First-principles data

L12 Fe<sub>3</sub>Ni, (111) surface, 4.0 Å film by r²SCAN -> net magnetization 2.36 μB/atom
hexagonal Ti<sub>3</sub>SiN<sub>2</sub> (P6<sub>3</sub>/mmc), Sn at the Si position (Sn<sub>Si</sub>), 1 in 8 by LDA -> density of states within about 0.4 eV of the Fermi energy 0.414 states/eV per atom
InSn2 (I4/mmm), (001) surface, 7.4 Å film by TM -> surface formation energy 0.60 J/m^2
α-Pt<sub>2</sub>Si, Mn at the Pt position (Mn<sub>Pt</sub>), 1 in 16 by HSE06 -> density of states within about 0.4 eV of the Fermi energy 0.145 states/eV per atom
monoclinic Ga<sub>5</sub>P<sub>2</sub>As<sub>2</sub>Sb (C2), (100) surface, 17.9 Å film by TM (remark: doubtful: it includes the strain energy of another functional's geometry) -> surface formation energy 1.03 J/m^2
Cr4Ru (I4/m) by OFR2 -> density of states within about 0.2 eV of the Fermi energy 1.126 states/eV per atom
Pd3Cu3Au2 (Cmmm) by EAM (force field) -> average volume per atom 14.3 Å3/atom
orthorhombic Hf<sub>2</sub>ZrCoCu<sub>2</sub>Al<sub>3</sub> (Amm2) by PBEsol -> E<sub>f</sub> -0.49 eV/atom